First-principles data

We ran r2SCAN meta-GGA on Y4AgZnAl2 [#166] and found that its n(Al 3p) per atom summed over filled states is 2.6 and its E_F-referenced center of mass of the occupied Al 3p partial DOS is -1.76 eV.
We ran r2SCAN+SOC on C16H24CdN8O8 [P-1] and found that its spin-splitting energy ΔE (VB) is 0.00 meV, its VB spin-splitting coefficient α is 0.00 eV Å, its CB spin splitting is 0.00 meV and its spin-splitting coefficient α for conduction electrons is 0.00 eV Å.
When Mn2IrGe [#123] is calculated with r2SCAN meta-GGA, the DOS at E_F with SOC is 0.38 per eV per atom.
We ran r2SCAN+U+rVV10 on MnInF3 [#2] and found that its stiffness coefficient c11 is 79.3 GPa, its stiffness coefficient c12 is 35.7 GPa, its stiffness coefficient c13 is 37.3 GPa, its stiffness coefficient c22 is 74.4 GPa, its stiffness coefficient c23 is 28.1 GPa and its stiffness coefficient c33 is 36.7 GPa.